First-principles data

| crystal | symmetry | case | functional | remark | result |
|---|---|---|---|---|---|
| SnF2 | P4/nmm | - | HISS | - | calculated E_g (direct) 4.455 eV |
| Al2Ga5N7 | Imm2 | Imm2-ordered, unlike-pair fraction 29% | SOGGA | - | directionally averaged hole effective mass (harmonic mean) 0.669 mₑ |
| arsenopyrite-type rhodium diantimonide | - | under uniaxial strain of +2.4% in the [100] direction, other dimensions fixed | N12 | - | calculated VBM–CBM gap 0.00 eV |
| SrNiPb2 | Cmcm | - | DFT-PBEsol | - | DOS within ~0.2 eV of E_F 0.607 states/eV per atom |
| TaBaNO2 | P4/mmm | - | DFT-PBEsol | doubtful: the gap is so narrow that the bands may be inverted | directionally averaged hole effective mass (harmonic mean) 0.260 mₑ |
| Ga6Ba5 | P-6m2 | - | SCAN+rVV10 | - | DOS within ~0.4 eV of E_F 0.568 states/eV per atom |
| Co3In2 | P-3m1 | - | PBEsol+DMFT | - | highest long-lived on-site d-electron moment in the paramagnetic (PM) phase 1.686 μ_B; max. instantaneous d moment 1.907 μ_B |
| Ni3CuCo6Ru6 | Fmm2 | - | SevenNet-l3i5 (machine-learned potential) | - | V/N 12.0 Å3/atom |